{"formula": "fourth transition state in the aqueous cleavage of the Ge-Ge bond of GeF3-GeH3 (a cluster model of germanium) by F⁻", "case": "3 further explicit waters, etchant at 1 mol/L, associative path; at this point: 2 H transfers", "xc": "B3LYP-D4/C-PCM", "d(Ge–Ge) for the bond to the leaving group [Å]": 4.433, "imaginary frequency magnitude [1/cm]": 680}
{"formula": "the first intermediate in the aqueous cleavage of the Ge-Ge bond of Ge(GeH3)(OH)2-GeH3 (a cluster model of germanium) by OH⁻", "case": "3 further explicit waters, etchant at 1 mol/L, associative path; at this point: adduct", "xc": "B3LYP-D4/C-PCM", "d(Ge–Ge) for the bond to the leaving group [Å]": 2.456}
{"formula": "second transition state in the aqueous cleavage of the Ge-Ge bond of Ge(GeH3)(OH)2-GeH3 (a cluster model of germanium) by water (helped by ethylenediamine)", "case": "3 further explicit waters, etchant at 1 mol/L, associative path; at this point: Ge-Ge breaks", "xc": "B3LYP-D4/C-PCM", "d(Ge–Ge) for the bond to the leaving group [Å]": 3.193, "imaginary frequency magnitude [1/cm]": 70}
{"formula": "third transition state in the aqueous cleavage of the Ge-Ge bond of GeH2(GeH3)-GeH3 (a cluster model of germanium) by NH3", "case": "3 further explicit waters, etchant at 1 mol/L, direct path with no adduct; at this point: H transfer", "xc": "B3LYP-D4/C-PCM", "d(Ge–Ge) for the bond to the leaving group [Å]": 4.350, "imaginary frequency magnitude [1/cm]": 1377}